{"formula": "transition state for acid hydrolysis of the Cd-Se bond of Cd(OH)(H2O)2-SeH (a CdSe cluster model) by H3O⁺ in water", "case": "3 further explicit waters, etchant at 1 mol/L, hydrolysis; at this point: 2 Cd-O bonds form and Cd-Se breaks", "xc": "ωB97M-V/SMD//B3LYP-D4", "remark": "a structure keeps a stray imaginary mode", "Cd-Se Wiberg bond order (bond to the leaving group)": 0.07, "intrinsic atomic orbital charge on the central Cd [e]": 1.57, "intrinsic atomic orbital charge on the leaving Se [e]": -0.82}